{"formula": "Se", "sg": "C2/c", "case": "-0.5% biaxial strain in the (001) plane", "xc": "HSE06+D3(BJ)", "calculated band gap [eV]": 1.75, "experimental value": "unstrained Se (P3121): band gap = 1.79 eV"}
{"formula": "alpha-tungsten hexachloride", "case": "at a pressure of 1.5 GPa", "xc": "HSE06+D3", "calculated band gap [eV]": 2.62}
{"formula": "AuAlTi2O6", "sg": "P4/mmm", "case": "at a pressure of 12 GPa", "xc": "HSE", "V/N [A^3/atom]": 10.3}
{"formula": "ZrAgGe", "sg": "P4/nmm", "xc": "MACE-MPA-0 (machine-learned potential)", "V/N [A^3/atom]": 18.7}